Simulation summary

formula & symmetry & system & functional & net magnetization [Bohr magnetons per atom] \\
\hline
monoclinic VSnTe₄ & #10 & shear strain of +1.5% between the [100] and [010] directions & LDA & 0.00 \\